First-principles data

HfO2 with the monoclinic P21/c structure and dual cation substitution by Al (12.5%) and Mo (6.25%), relaxed lattice parameters and positions (zero stress), one Hf26Al4Mo2O64 SQS, no configurational averaging | r2SCAN+rVV10 | mean Born effective charge on Al atoms: 3.39 e | mean Born effective charge on Hf atoms: 5.15 e | mean Born effective charge on Mo atoms: 5.98 e | mean Born effective charge on O atoms: -2.49 e
reactant complex of the gas-phase abstraction Al(CH3CH(CH3)O)(CH3)2 + Cl → Al(CH3CH(CH3)O)(CH2)(CH3) + HCl, calculated as a doublet | PBE0-D3(BJ)//ωB97X-D3(BJ) (remark: not checked against measurements) | enthalpy relative to the separated reactants at 298 K: -198.5 kJ/mol
polar orthorhombic hafnium oxide [Pca21], pair made of a Ti-on-Hf substitution and a Zr-on-Hf substitution, charge -1, spin 1/2, about C1 symmetry, nucleus: Hf with 7 O at 2.05 to 2.29 Å, 3.37 Å from the atom with the most spin | PBEsol on HSE06 geometries (remark: hardly checked against measurements for such a metal; the electron may be partly the host's own; the isotropic part lacks core polarization) | ¹⁷⁷Hf Fermi contact hyperfine interaction: 8.02 MHz | axial part (A∥ − A_iso)/2 of the ¹⁷⁷Hf hyperfine tensor: -0.27 MHz
the reactant complex of the gas-phase protolysis Al(CH3CH(CH3)O)(CH3)2 + HBr → Al(CH3)2Br + CH3CH(CH3)OH, singlet | ωB97X-D3(BJ) | separation of the hydrogen and oxygen atoms between which the reaction forms a bond: 1.66 angstrom | H-O Mayer bond order (bond formed by the reaction): 0.09
m-zirconia, pair made of a Ti-on-Zr substitution and an Y-on-Zr substitution, charge -1, atom: O with 1 Ti at 1.82 Å, 1 Zr at 2.18 Å and 1 Y at 2.26 Å, 1.8 Å from the defect | r²SCAN | net Bader charge on O in the ground state: -1.22 e | Bader charge difference Δq of O (defective minus pristine crystal): 0.08 e
reaction Me-amd* → CH3NC(CH3)NCH2* + H* on Ru(10-15) precovered with 17.7 Si per nm², 1.35 nm² cell, Me-amd: N,N'-dimethylacetamidinate | rev-vdW-DF2 (remark: this method missed its lab check on clean surfaces' barriers; the surface itself rearranges; the layer rearranges into a lower form than its reference; the layer is metastable; a lower path, on which other bonds change too, may exist) | ETS − EIS, with the adsorbed reactant as initial state: 1.78 eV
bare α-Al2O3(0001), surface Al atom (bonded to 3 O, and to O of the adsorbate; 0.3 Å above the adsorbate-free surface's top heavy atom) beside intact adsorbed WOCl4, coverage 0.73 per nm² | r2SCAN ΔSCF on r2SCAN+rVV10 geometries (remark: its lab check passed, but had no case like this; partly dissociated, with a bond stretched by over 18%; at best metastable, as a reacted form is lower; a bond of the surface opens) | Al 2p3/2 CLS relative to the substrate component: 0.09 eV | initial-state contribution to the substrate-referenced aluminum 2p3/2 binding-energy shift: -0.19 eV | Al 2p3/2 core-level shift from the substrate line (final-state part only): 0.28 eV
wurtzite gallium nitride [P63mc], pair made of a F-on-N substitution and a Mn-on-Ga substitution, μ_tot(q = 0) = 4 μB, μ_tot(q = -1) = 5 μB | DD-r2SCAN (remark: one charge is never the lowest (negative U); may be a broken-symmetry spin state; it has rearranged away from the named sites) | configuration-coordinate difference ΔQ between the q = 0 and q = -1 equilibrium geometries: 5.21 amu^½ Å | largest atomic displacement between the 0 and -1 charge states: 0.56 angstrom
a 4-atom In cluster on TiN(111), with a full layer of F in the places of the next N, lowest form found, unreacted with the surface | r2SCAN+rVV10 (remark: this method missed its lab check; an idealized termination) | −E_form per atom of the adsorbed cluster, relative to isolated adatoms (positive = stable): 0.56 eV | energy released per atom on forming the adsorbed cluster from free gas-phase atoms (positive if exothermic): 1.48 eV | energy required to break up into separate 2- and 2-atom clusters on the surface: 1.62 eV
periclase (magnesium oxide), Ag-on-Mg substitution, charge 0, spin 1/2, about D4h symmetry, nucleus: Mg with 6 O at 1.99 to 2.12 Å, 4.25 Å from the atom with the most spin, mean of 4 alike | HSE (remark: the isotropic part lacks core polarization) | ²⁵Mg isotropic hyperfine coupling constant: -0.71 MHz | anisotropic ²⁵Mg hyperfine coupling constant b (A∥ = a + 2b): -0.18 MHz
cleavage of the Hf–O bond by HCl in water for the HfF3-OHf(OH)3 cluster model of HfO2, pathway with the new ligand coordinating to the metal first, 3 additional explicit waters, preformed etchant complex at 1 mol/L | ωB97M-V/C-PCM//B3LYP-D4 (remark: this method missed its lab check; the metal has fewer neighbors than in many solids, so may react far more easily than its film; the metal may hold too few waters; ωB97M-V's barriers on metals are below measured ones; forms with a further bridge, which can be much lower, were left out) | Gibbs free energy barrier at 25 °C (largest rise from the reactants or any preceding minimum): 72.5 kJ/mol | log10(k_Eyring/s⁻¹) per bond at 25 °C with 1 mol/L pre-associated etchant: 0.1
bare Ag(111), ordered monolayer of the amine C18H39N (R-NH2 → RNH2*, R = octadecyl), 3.97 molecules per nm², 2 per cell | r2SCAN+rVV10 on rev-vdW-DF2 geometries (remark: this kind of calculation missed its lab check; such changes were mostly too negative; not every molecule is bonded to the surface) | work function shift ΔΦ on coating: -1.56 eV